First-principles data

[r2SCANh] Be2GeSiN4 (I-4): calculated E_gap = 4.77 eV
[DFT-PBE] ScCuSn (F-43m): density = 6.21 g/cm^3, cohesive energy = 4.15 eV atom⁻¹, electronic DOS g(EF) = 0.18 per eV per atom
[r2SCAN+U] Ba2ZrMoO6 (P42/mmc): calculated minimum direct energy gap = 0.92 eV
[PBEsol, harmonic] BaAgCuS2 (I-4m2), element: Cu: softest optical mode frequency at q = 0 in GGA-PBEsol (negative if unstable) = -50 cm⁻¹, highest Γ-point phonon frequency without LO-TO splitting (PBEsol) = 279 cm⁻¹, lowest phonon frequency at cell-doubling q-points (PBEsol, negative if imaginary) = -60 cm⁻¹, PBEsol frequency of the most unstable phonon mode (negative, or 0 if no mode is unstable) = -60 cm⁻¹, maximum phonon frequency (PBEsol) = 289 cm⁻¹